LDA gives ordered Sn0.25Si0.25Ge0.5 (Cm, no. 8) a heat of formation of 0.07 eV/atom.

r²SCAN gives the (10-10) facet of hafnium niobium carbide HfNbC2 (R-3m, no. 166) (film 4.6 angstroms in thickness) an average DOS within approximately ±0.2 eV of the Fermi level of 0.524 states/eV per atom.

r²SCAN gives the molybdenum platinum nickel silicide Mo2Pt4NiSi5 (Pm, no. 6) an avg. distance from Mo to its 7 NNs of 2.544 angstrom.

MACE-MPA-0 (machine-learned potential) gives a sheet of Sc4SeTe4S (remark: doubtful: the cell and its end members may not have kept one structure) a mixing energy relative to isostructural Sc4SeTe5 and Sc4SeS5 sheets of 14.21 meV atom⁻¹.

GGA-PBEsol gives the double perovskite Ba2ZnMoO6 (110) surface (film 11.6 angstroms in thickness) (remark: doubtful: it includes the strain energy of another functional's geometry) a specific surface energy of 1.01 J/m^2.

GGA-PBEsol gives the Co-Cu compound CoCu3 (Cmcm, no. 63) a lattice parameter a of 7.202 angstrom, a cell parameter along the b axis of 7.031 angstrom and a lattice parameter c of 3.515 angstrom.

BLYP gives the (001) surface of orthorhombic PtSi (Pnma) (5.9 Å film) a calculated band gap of 0.00 eV. In experiments on bulk PtSi (B31, Pnma), the band gap is 0 eV (a metal, no gap).

SCAN gives a substitutional P impurity at the Si site in ordered Ge0.75Si0.25 (P-4m2, no. 115) (1/8 substitution) a calculated largest gap near E_F of 0.483 eV and a calculated HOMO-LUMO gap of 0.000 eV.

GGA-PBEsol gives the (110) facet of Al-Cu compound AlCu (P4/mmm, no. 123) (film 10.0 angstroms in thickness) an E_vac − E_F of 4.56 eV.

rVV10 predicts that SnPb3TeSe3 (Pm, no. 6) has a mass per unit volume of 7.226 g/cm³, a mean NN distance of 3.043 angstrom and an avg. distance from Pb to its 3 NNs of 3.102 angstrom.

GGA-PBEsol gives the monoclinic Cr3Se4 (001) surface (C2/m, no. 12) (film 11.4 angstroms in thickness) a net spin moment of 1.43 μB/atom.

GGA-PBEsol predicts that the scandium indium nitride Sc2InN3 (C2/m, no. 12) has an atomic volume of 11.6 Å3/atom.

GGA-PBE gives the (010) facet of nickel indium antimonide Ni3In2Sb2 (Cm, no. 8) (film 6.1 angstroms in thickness) an average DOS within approximately ±0.2 eV of the Fermi level of 0.611 states/eV per atom.

HSE06@PBE gives CsPbBr3 (I4/mcm) a calculated band gap of 2.51 eV.

GGA-PBE gives WMo3S8 (Cm) a m_e* of 0.75 mₑ.

r²SCAN predicts that the ordered In0.2Ga0.8As (11-20) surface (R3m, no. 160) (film 6.1 angstroms in thickness) has an ionization potential of 5.20 eV.